hydroxylated alpha-phase Al2O3 (0001) with 15.3 × 10¹⁴ bridging OH groups per cm², Hf atom (in a molecule with no bond to the surface; bonded to 4 N) of intact adsorbed Hf(NEtMe)4, θ = 0.73 nm⁻² by r2SCAN on r2SCAN+rVV10 geometries => Bader charge on Hf in the ground state 2.33 e, Bader charge on Hf in the core-hole state, including the charge of the hole 2.31 e, Bader electrons gained by the adsorbate upon core-hole creation (overestimates the charge transfer) 0.08
clean (-111) face of HfO2 in the monoclinic phase, surface Hf atom (bonded to 6 O, and to Si of the adsorbate; 1.1 Å below the adsorbate-free surface's top heavy atom) beside the adsorbed product of the step SiCl3* → SiCl2* + Cl* (earlier: Si2Cl6 dissociates at its bond to SiCl3; SiCl3 = trichlorosilyl), θ = 0.76 nm⁻² by r2SCAN on r2SCAN+rVV10 geometries (remark: the product may have lower forms) => Bader charge on Hf in the ground state 2.56 e, Bader charge on Hf in the core-hole state, including the charge of the hole 2.61 e
hafnium in place of an tantalum atom in amorphous Ta75Si25, averaged over sites by DFT-r2SCAN (remark: a learned potential made the glass) => Bader effective charge of Hf, positive for electron loss 1.01 e, volume of the Bader basin of Hf 14.4 Å^3, magnetic moment per Hf atom 0 μB, shortest interatomic distance from Hf 2.57 angstrom
amorphous HfO2 between Ti3AlC(001) electrodes, Hf atom (bonded to 6 O at 2.03 to 2.29 Å and 1 Al at 3.33 Å; 4.0 Å from the defect's centre; 2.8 Å into the amorphous HfO2 from the electrode's outer plane) at C on O's site (0.4 Å outside the electrode's outer plane) in a stack by DFT-r2SCAN (remark: one small model of the interface; includes a wider rearrangement of the stack; atoms move off their sites; the stack's own moments are left out) => Bader charge on Hf in the ground state 2.49 e, electron gain on the core-hole atom in bands within about 1 eV of the Fermi level 0.56